Computed values

crystal  symmetry  method  Wigner coherence term as a fraction of the total lattice thermal conductivity at 300 K (r2SCAN, Boltzmann transport) [%]  lattice thermal conductivity anisotropy ratio κ_max/κ_min at 300 K (BTE, r2SCAN)  lattice thermal conductivity along the least conductive direction at 300 K (BTE, r2SCAN) [W/(m·K)]  average relative linewidth ⟨Γ/ω⟩ at 300 K from the r2SCAN phonon Boltzmann equation [%]  κl,avg at T = 300 K (r²SCAN) [W/(m·K)]
B2C2Mg  #60  Boltzmann equation in r2SCAN  2.08  5.15  9.55  0.85  34.4